At the r2SCAN molecular dynamics level, the recoil ejection of IrO from the surface of Ir(111), with a quarter layer of O in fcc hollows (2×2) (recoil of 9.908 eV along the outward normal given to the entire IrO group with the ligands it shares with neighbours, 9 Ir–Ir and 2 O–Ir surface bonds, Ir 1.22 Å beneath the top atom, cell area 1.02 nm², 0 K, one trajectory) shows a peak force opposing IrO ejection of 4.27 eV/Å, an upward displacement of the IrO at maximum restoring force of 1.48 Å, an angle between the IrO velocity and the surface normal at the moment of escape of 5 degrees, a lateral center-of-mass kinetic energy of IrO upon detachment from the surface of 0.01 eV, an internal (rotational + vibrational) kinetic energy of the ejected IrO as it comes clear of 0.36 eV and a slab kinetic energy as IrO clears the surface of 0.35 eV.